Computed values

tetragonal ZrAsSe (P4/nmm)
functional: r²SCAN
reflectance trough wavelength: 570 nm
dip reflectance: 40 %

monoclinic CeWO4Br (Pc)
functional: r2SCAN+U
size of the spin moment per cerium atom with spin-orbit interaction included: 0.94 μ_B
total spin moment M_spin with spin–orbit coupling (SOC): 0.99 μB per formula unit

CmP3O9 (C2221)
functional: r²SCAN
energy above hull (E_hull): 0.0 meV per atom
E_coh: 5.71 eV atom⁻¹
ρ: 4.62 g/cm³
M_tot: 0.00 μB per formula unit
energy of formation including the spin-orbit interaction: -2.658 eV atom⁻¹

hexagonal Er3CuSiS7 (P6_3)
functional: r²SCAN
bulk modulus B: 74 GPa

rhombohedral Pd12Au6Al (R-3)
functional: r²SCAN
electronic density of states at the Fermi level N(E_F): 0.74 per eV per atom

cubic ZrRuPtIn (F-43m)
functional: r²SCAN
reflectance trough wavelength: 520 nm
dip reflectance: 46 %

tetragonal Cd3SiO5 (P4/nmm)
functional: HSE06
theoretical minimum vertical gap between the valence and conduction bands: 2.52 eV
theoretical fundamental gap including spin–orbit effects: 2.51 eV

H3PO3 (Pna21)
functional: r2SCAN+rVV10
mean Bader atomic volume of hydrogen: 3.8 Å³
mean Bader atomic volume of phosphorus: 3.8 Å³
mean Bader atomic volume of oxygen: 17.9 Å³

hexagonal Eu4OI6 (P6_3mc)
functional: r2SCAN+rVV10
I 5p orbital occupancy per atom: 5.3
iodine 5p band centre (filled states only, valence band top at zero): -4.20 eV

Y2Pt4GaAl3 (P-4m2)
functional: r²SCAN
closest Pt–Al contact distance: 2.42 Å
closest Pt–Ga contact distance: 2.54 Å
closest Y–Pt contact distance: 3.13 Å

monoclinic TiTa3Nb (C2/m)
functional: r²SCAN
site-resolved magnetic moment (Ti): 0.28 μ_B
site-resolved magnetic moment (Nb): -0.05 μ_B

Pt2SeS (P-4m2)
functional: HSE06
theoretical minimum vertical gap between the valence and conduction bands: 1.47 eV
theoretical fundamental gap including spin–orbit effects: 1.38 eV
theoretical smallest direct gap including spin–orbit coupling (SOC): 1.38 eV